First-principles data

Calculations on Cs2As2P [Fmmm] with hybrid DFT (HSE06) (remark: doubtful: the cell and its end members may not have kept one structure) yield a ΔE$_{mix}$ vs. Fmmm Cs$_{2}$As$_{3}$ and Fmmm Cs$_{2}$P$_{3}$ of 20.92 meV/atom.